Computed values

Q: What does r2SCAN give for hafnium diselenide [P4₂/mnm]?
A: The ρ_calc is 7.16 g/cm³, the signed distance to the hull of all other phases (positive above) is 153 meV/atom and the atomization energy per atom is 5.21 eV/atom.
In the lab, HfSe2 (P-3m1) shows a density of 7.46 g/cm³.

Q: What does r2SCAN give for L12 MnPt₃ [Pm3̄m]?
A: The ρ_calc is 17.80 g/cm³, the signed distance to the hull of all other phases (positive above) is -41 meV/atom, the atomization energy per atom is 5.58 eV/atom and the DOS at the Fermi level is 0.72 per eV per atom.

Task: estimate the r²SCAN+D4 result for Pt4SeS3 [P-4m2].
Answer: ρ_calc 10.34 g/cm³ and signed distance to the hull of all other phases (positive above) 17 meV/atom

Task: estimate the r2SCAN result for Ru(SeO₃)₂ [P1̄].
Answer: ρ_calc 4.54 g/cm³ and atomization energy per atom 3.96 eV/atom

Q: What does r2SCAN give for K₂LaClF₄ [P4/mmm]?
A: The ρ_calc is 3.43 g/cm³.

Q: What does r2SCAN give for K₂NiMnTe₃ [Cm]?
A: The ρ_calc is 4.28 g/cm³, the signed distance to the hull of all other phases (positive above) is 120 meV/atom and the atomization energy per atom is 3.06 eV/atom.

Task: estimate the r2SCAN result for Sr₂NiTeO₆ [P2₁/c].
Answer: ρ_calc 6.14 g/cm³, signed distance to the hull of all other phases (positive above) -35 meV/atom and atomization energy per atom 4.89 eV/atom
Experimentally, Sr2NiTeO6 (monoclinic distorted perovskite, C2/m) has a density of 6.15 g/cm³ (X-ray density, X-ray diffraction).

Task: estimate the r²SCAN+rVV10 result for Rb₂ThI₆ [Fm3̄m].
Answer: ρ_calc 4.63 g/cm³, signed distance to the hull of all other phases (positive above) 30 meV/atom and atomization energy per atom 3.41 eV/atom

Task: estimate the r²SCAN+rVV10 result for NaLiBe₃O₄ [P6̄m2].
Answer: ρ_calc 1.82 g/cm³ and atomization energy per atom 5.25 eV/atom

Task: estimate the r2SCAN result for TlLuS2 [R-3m].
Answer: ρ_calc 7.35 g/cm³, signed distance to the hull of all other phases (positive above) -36 meV/atom and atomization energy per atom 4.76 eV/atom

Task: estimate the r2SCAN result for TlBaLaCuO5 [P4mm].
Answer: ρ_calc 7.78 g/cm³, signed distance to the hull of all other phases (positive above) 2 meV/atom and atomization energy per atom 5.01 eV/atom

Task: estimate the r²SCAN+rVV10 result for La2PbSb4 [P-4m2].
Answer: ρ_calc 7.11 g/cm³, atomization energy per atom 4.10 eV/atom and DOS at the Fermi level 0.433 per eV per atom

Q: What does r²SCAN+rVV10 give for KBeSb [P6₃/mmc]?
A: The ρ_calc is 3.45 g/cm³, the signed distance to the hull of all other phases (positive above) is 20 meV/atom and the atomization energy per atom is 2.89 eV/atom.

Task: estimate the r2SCAN result for BaSrFeNbO₆ [F4̄3m].
Answer: ρ_calc 6.01 g/cm³, signed distance to the hull of all other phases (positive above) 7 meV/atom and atomization energy per atom 6.05 eV/atom

Q: What does r²SCAN+U give for ZnCoF₅ [C2/c] (without spin polarization)?
A: The ρ_calc is 4.60 g/cm³.

Q: What does r2SCAN give for Rh₆IrB₃ [Cmc2₁]?
A: The ρ_calc is 12.00 g/cm³, the signed distance to the hull of all other phases (positive above) is 44 meV/atom, the atomization energy per atom is 6.07 eV/atom and the DOS at the Fermi level is 0.94 per eV per atom.

Q: What does r²SCAN+rVV10 give for RbKBe₂O₃ [Pnma]?
A: The ρ_calc is 3.04 g/cm³, the signed distance to the hull of all other phases (positive above) is 8 meV/atom and the atomization energy per atom is 4.91 eV/atom.

Q: What does r2SCAN give for LaGdNi₂ [Amm2]?
A: The ρ_calc is 8.02 g/cm³, the signed distance to the hull of all other phases (positive above) is 13 meV/atom, the atomization energy per atom is 4.59 eV/atom and the DOS at the Fermi level is 0.73 per eV per atom.

Q: What does r2SCAN give for Na₃Fe₂O₃N [P2₁]?
A: The ρ_calc is 3.41 g/cm³ and the atomization energy per atom is 4.11 eV/atom.

Q: What does r2SCAN give for YbIrGe [P4/nmm]?
A: The ρ_calc is 12.48 g/cm³, the signed distance to the hull of all other phases (positive above) is 61 meV/atom, the atomization energy per atom is 5.16 eV/atom and the DOS at the Fermi level is 0.77 per eV per atom.

Task: estimate the r²SCAN+rVV10 result for YCCl [C2/m].
Answer: ρ_calc 3.82 g/cm³ and signed distance to the hull of all other phases (positive above) 17 meV/atom

Q: What does PBE give for LiNi₇ [Fm3̄m]?
A: The ρ_calc is 8.01 g/cm³, the signed distance to the hull of all other phases (positive above) is -14 meV/atom, the atomization energy per atom is 4.39 eV/atom and the DOS at the Fermi level is 1.10 per eV per atom.

Task: estimate the r2SCAN result for CoP2 [P21/c].
Answer: ρ_calc 5.18 g/cm³, signed distance to the hull of all other phases (positive above) -10 meV/atom and atomization energy per atom 4.35 eV/atom
Measurements on it find a density of 5.08 g/cm³ (monoclinic, 300 K).

Q: What does r2SCAN give for SrBiCo₂O₆ [P1]?
A: The ρ_calc is 7.48 g/cm³, the signed distance to the hull of all other phases (positive above) is 116 meV/atom and the atomization energy per atom is 4.65 eV/atom.

Q: What does HSEsol give for CsCdSb [Cmcm]?
A: The ρ_calc is 5.45 g/cm³ and the signed distance to the hull of all other phases (positive above) is 30 meV/atom.

Task: estimate the r²SCAN+rVV10 result for KMgP [P4/nmm].
Answer: ρ_calc 2.13 g/cm³, signed distance to the hull of all other phases (positive above) -172 meV/atom and atomization energy per atom 2.91 eV/atom

Q: What does r²SCAN+rVV10 give for SrCuO2 [Cmcm]?
A: The ρ_calc is 5.41 g/cm³, the signed distance to the hull of all other phases (positive above) is -3 meV/atom and the atomization energy per atom is 4.93 eV/atom.
When it is measured, the density is 5.32 g/cm³ (single crystal, X-ray density).

Q: What does r²SCAN+rVV10 give for AgGd₃O₆ [P1̄]?
A: The ρ_calc is 8.08 g/cm³, the signed distance to the hull of all other phases (positive above) is -16 meV/atom and the atomization energy per atom is 6.23 eV/atom.

Task: estimate the r²SCAN+rVV10 result for half-Heusler lanthanum platinum bismuthide.
Answer: ρ_calc 10.96 g/cm³, signed distance to the hull of all other phases (positive above) -56 meV/atom, atomization energy per atom 5.45 eV/atom and DOS at the Fermi level 0.00 per eV per atom

Task: estimate the r2SCAN result for dipotassium molybdate [C2/m].
Answer: ρ_calc 3.13 g/cm³, signed distance to the hull of all other phases (positive above) -135 meV/atom and atomization energy per atom 4.95 eV/atom
When it is measured, the density is 3.105 g/cm³ (monoclinic, X-ray powder diffraction).

Task: estimate the r2SCAN result for SrP2O4F4 [C2/c].
Answer: ρ_calc 3.63 g/cm³, signed distance to the hull of all other phases (positive above) 21 meV/atom and atomization energy per atom 5.02 eV/atom

Task: estimate the r²SCAN+rVV10 result for HgAu2S2 [C2/c].
Answer: ρ_calc 8.60 g/cm³, signed distance to the hull of all other phases (positive above) 89 meV/atom and atomization energy per atom 2.96 eV/atom